We ran PBE+D3(BJ) on Cu2GaInO4 in No. 164 (remark: without LO-TO splitting) and found that its highest zone-center phonon frequency is 708 cm⁻¹.